DFT results

Within MACE-MPA-0 (machine-learned potential), cubic Fe1 Ti3 (space group Pm-3n, #223) is found to have a cell volume per atom of 15.0 Å³/atom. tetragonal Cu1 Sb2 Sm1 (space group P4/nmm, #129) was studied in PBEsol, where its cell volume per atom equals 22.9 Å³/atom. Within AM05, monoclinic F3 In2 (space group C2/m, #12) is found to have a cell volume per atom of 18.9 Å³/atom. Within PET-OMAD-S (machine-learned potential), monoclinic Au2 S5 Se1 Sr2 Y2 (space group Pm, #6) is found to have a cell volume per atom of 23.3 Å³/atom. Within PBEsol, Cd3Mg2S4Se (space group Imm2) is found to have a cell volume per atom of 19.5 Å³/atom. Within PBEsol, trigonal Cd2 Mg1 S6 Zn3 (space group P31m, #157) is found to have a cell volume per atom of 21.5 Å³/atom. Within r2SCAN, Pt5In2Ga (space group Pbam) is found to have a cell volume per atom of 16.3 Å³/atom. Within PET-OMAD-S (machine-learned potential), hexagonal Ca1 Ge2 Rh3 (space group P6/mmm, #191) is found to have a cell volume per atom of 16.7 Å³/atom.